Calculated properties

Within r²SCAN on HSE06 geometries, In on Hf's site next to Zr on Hf's site in monoclinic HfO2 (P21/c) (charge 0, spin 1/2, about C1 symmetry, nucleus: O with 2 Hf at 2.03 to 2.08 Å and 1 In at 2.09 Å, 2.72 Å from the atom with the most spin) (remark: in a test radical the isotropic part was over 25% off the all-electron value) is found to have an isotropic ¹⁷O hyperfine constant A_iso of -7.33 MHz and a uniaxial hyperfine constant b of the oxygen-17 nucleus (A∥ = a + 2b) of -5.85 MHz. The V_O–La_Al pair in alpha-alumina (R3̄c) (charge -1, spin 1/2, about C1 symmetry, nucleus: O with 3 Al at 1.79 to 1.90 Å and 1 La at 2.45 Å, 2.45 Å from the atom with the most spin) was studied in r²SCAN on HSE06 geometries (remark: in a test radical the isotropic part was over 25% off the all-electron value), where its isotropic ¹⁷O hyperfine constant A_iso equals -35.1 MHz and its uniaxial hyperfine constant b of the oxygen-17 nucleus (A∥ = a + 2b) equals -5.18 MHz. Within DD-PBE0 on HSE06 geometries, the Cl_O–Ca_Zr pair in monoclinic zirconia (P2₁/c) (charge -2, spin 1/2, on the O site with 3 Zr at a mean 2.09 Å, about C1 symmetry, nucleus: O with 4 Zr at 2.12 to 2.37 Å, 2.13 Å from the atom with the most spin) is found to have an isotropic ¹⁷O hyperfine constant A_iso of 2.16 MHz, a uniaxial hyperfine constant b of the oxygen-17 nucleus (A∥ = a + 2b) of -5.96 MHz, a C_Q(¹⁷O) of 0.28 MHz and a Voronoi spin population of the atom of 0.068 electrons. Within HSE06, the Li_Ga–Al_Ga pair in monoclinic gallium oxide (charge 0, spin 1, on the Ga site with 4 O at a mean 1.84 Å and the Ga site with 6 O at a mean 2.00 Å, about C1 symmetry, nucleus: O with 3 Ga at 1.85 to 1.99 Å, 3.94 Å from the atom with the most spin) is found to have an isotropic ¹⁷O hyperfine constant A_iso of -15.5 MHz, a uniaxial hyperfine constant b of the oxygen-17 nucleus (A∥ = a + 2b) of -11.1 MHz, a C_Q(¹⁷O) of 3.60 MHz, an asymmetry of the EFG tensor of 0.06, a Voronoi spin population of the atom of 0.124 electrons and a PAW-sphere s spin population of the atom of 0.005 electrons. Within DD-PBE0 on HSE06 geometries, Sc on Hf's site in HfZrO4 (Pc) (polar orthorhombic phase, Hf and Zr in alternate (001) planes, charge +1, spin 1, about C1 symmetry, nucleus: O with 1 Hf at 2.03 Å, 1 Sc at 2.14 Å and 1 Zr at 2.15 Å, 2.65 Å from the atom with the most spin) (remark: a lower, rearranged state exists) is found to have an isotropic ¹⁷O hyperfine constant A_iso of -6.28 MHz, a uniaxial hyperfine constant b of the oxygen-17 nucleus (A∥ = a + 2b) of -4.30 MHz, a C_Q(¹⁷O) of -1.29 MHz and a Voronoi spin population of the atom of 0.081 electrons.